Simulation summary

r2SCAN+rVV10 run on BaSr2GaO (space group P4/mmm) finished: O 2p electron count per atom (filled states) = 5.4, EF-referenced center of mass of the occupied O 2p partial DOS = -4.20 eV
r2SCAN+rVV10 run on C10H6Cl4GaNSe2 (space group P-1) finished: Cl 3p electron count per atom (filled states) = 5.4, chlorine 3p band centre (filled states only, valence band top at zero) = -2.06 eV
DFT-r2SCAN run on Sc3Hf3FeBi2 (space group P-62m) finished: Bi 6s electron count per atom (filled states) = 1.6, EF-referenced center of mass of the occupied Bi 6s partial DOS = -11.62 eV, Bi 6p electron count per atom (filled states) = 3.9, EF-referenced center of mass of the occupied Bi 6p partial DOS = -3.24 eV
DFT-r2SCAN run on HfVZn4 (space group F-43m) finished: Hf 5d electron count per atom (filled states) = 3.7, EF-referenced center of mass of the occupied Hf 5d partial DOS = -2.43 eV, V 3d electron count per atom (filled states) = 4.1, EF-referenced center of mass of the occupied V 3d partial DOS = -1.58 eV, Zn 3d electron count per atom (filled states) = 9.9, EF-referenced center of mass of the occupied Zn 3d partial DOS = -7.79 eV
r2SCAN+rVV10 run on CdAt3 (space group C2) finished: Cd 4d electron count per atom (filled states) = 10, cadmium 4d band centre (filled states only, valence band top at zero) = -8.28 eV, At 6p electron count per atom (filled states) = 5.3, astatine 6p band centre (filled states only, valence band top at zero) = -1.74 eV
r2SCAN+U run on Pu2SiO5 (space group C2/c) finished: Pu 6d electron count per atom (filled states) = 1.1, plutonium 6d band centre (filled states only, valence band top at zero) = -4.98 eV, Pu 5f electron count per atom (filled states) = 5.2, plutonium 5f band centre (filled states only, valence band top at zero) = -0.73 eV, Si 3p electron count per atom (filled states) = 0.9, silicon 3p band centre (filled states only, valence band top at zero) = -6.41 eV
r2SCAN+rVV10 run on PtSnSe4 (space group P2/m) finished: Pt 5d electron count per atom (filled states) = 8.4, platinum 5d band centre (filled states only, valence band top at zero) = -4.23 eV, Sn 5s electron count per atom (filled states) = 1.3, tin 5s band centre (filled states only, valence band top at zero) = -7.96 eV, Sn 5p electron count per atom (filled states) = 2.1, Se 4p electron count per atom (filled states) = 4.4
r2SCAN+rVV10 run on Ag2In2TeS3 (space group C2) finished: Ag 4d electron count per atom (filled states) = 9.8, silver 4d band centre (filled states only, valence band top at zero) = -3.21 eV, In 5s electron count per atom (filled states) = 1.0, indium 5s band centre (filled states only, valence band top at zero) = -6.55 eV, In 5p electron count per atom (filled states) = 1.6, Te 5s electron count per atom (filled states) = 1.7
DFT-r2SCAN run on Mn3PdPt12 (space group P4/mmm) finished: Mn 3d electron count per atom (filled states) = 5.5, EF-referenced center of mass of the occupied Mn 3d partial DOS = -2.86 eV, Pd 4d electron count per atom (filled states) = 9.3, EF-referenced center of mass of the occupied Pd 4d partial DOS = -2.72 eV, Pt 5d electron count per atom (filled states) = 9.0, EF-referenced center of mass of the occupied Pt 5d partial DOS = -3.42 eV
DFT-r2SCAN run on Zn2Ga2Sn (space group I4/mmm) finished: Zn 3d electron count per atom (filled states) = 10, EF-referenced center of mass of the occupied Zn 3d partial DOS = -7.75 eV, Ga 4s electron count per atom (filled states) = 1.4, EF-referenced center of mass of the occupied Ga 4s partial DOS = -6.55 eV, Ga 4p electron count per atom (filled states) = 2.7, EF-referenced center of mass of the occupied Ga 4p partial DOS = -3.77 eV
r2SCAN+rVV10 run on CsK2RhCl6 (space group Pmmn) finished: Cl 3p electron count per atom (filled states) = 5.6, chlorine 3p band centre (filled states only, valence band top at zero) = -2.29 eV
DFT-r2SCAN run on AgAu5Sn (space group C2/c) finished: Ag 4d electron count per atom (filled states) = 9.9, EF-referenced center of mass of the occupied Ag 4d partial DOS = -4.39 eV, Au 5d electron count per atom (filled states) = 9.7, EF-referenced center of mass of the occupied Au 5d partial DOS = -4.57 eV, Sn 5s electron count per atom (filled states) = 1.7, EF-referenced center of mass of the occupied Sn 5s partial DOS = -7.61 eV
DFT-r2SCAN run on L10 PtCd finished: Pt 5d electron count per atom (filled states) = 9.4, EF-referenced center of mass of the occupied Pt 5d partial DOS = -2.82 eV, Cd 4d electron count per atom (filled states) = 10, EF-referenced center of mass of the occupied Cd 4d partial DOS = -9.01 eV
DFT-r2SCAN run on MgZrRhGa (space group F-43m) finished: Zr 4d electron count per atom (filled states) = 3.3, EF-referenced center of mass of the occupied Zr 4d partial DOS = -2.21 eV, Rh 4d electron count per atom (filled states) = 8.4, EF-referenced center of mass of the occupied Rh 4d partial DOS = -2.47 eV, Ga 4s electron count per atom (filled states) = 1.3, EF-referenced center of mass of the occupied Ga 4s partial DOS = -6.84 eV
DFT-r2SCAN run on K3Sr2RhO6 (space group C2/m) finished: K 3p electron count per atom (filled states) = 5.9, potassium 3p band centre (filled states only, valence band top at zero) = -13.50 eV, Rh 4d electron count per atom (filled states) = 6.7, rhodium 4d band centre (filled states only, valence band top at zero) = -4.01 eV, O 2p electron count per atom (filled states) = 5.1, oxygen 2p band centre (filled states only, valence band top at zero) = -2.26 eV
DFT-r2SCAN run on GdOs2B2 (space group Fddd) finished: Gd 5d electron count per atom (filled states) = 1.9, EF-referenced center of mass of the occupied Gd 5d partial DOS = -2.89 eV, Gd 4f electron count per atom (filled states) = 7.1, EF-referenced center of mass of the occupied Gd 4f partial DOS = -4.94 eV, Os 5d electron count per atom (filled states) = 6.9, EF-referenced center of mass of the occupied Os 5d partial DOS = -3.00 eV